Simulation summary

| compound | case | method | remark | result |
|---|---|---|---|---|
| bilayer of GaSe-type Ga2SSe (Se-Ga-Ga-S from the bottom) on GaSe in AbbA CbbC stacking | site order bottom to top, uppercase = anion, coherently strained layers | r²SCAN+rVV10 | not checked against measurements | calculated electronic band gap 2.1 eV |
| Na2Si2O5 with an amorphous structure | over 5 realizations of a 108-atom cell | r²SCAN+rVV10 | a learned potential made the glass | density 2.49 g/cm³ |